Simulation summary

Compound	Case	Method	Force pulling the Pd back (at 17.2 fs) [eV/Å]	Force pulling the Pd back (at 36.91 fs) [eV/Å]	Force pulling the Pd back (at 59.46 fs) [eV/Å]	Force pulling the Pd back (at 81.36 fs) [eV/Å]	Force pulling the Pd back (at 113 fs) [eV/Å]	Force pulling the Pd back (at 148.98 fs) [eV/Å]
adsorbate-free Pd(110)	recoil ejection of Pd from the surface, single trajectory, 5.061 eV recoil of the topmost Pd atom along the outward surface normal, 7 Pd–Pd bonds to the substrate, cell area 0.86 nm², T = 0 K	r2SCAN molecular dynamics	1.64	1.83	1.74	1.46	1.10	0.71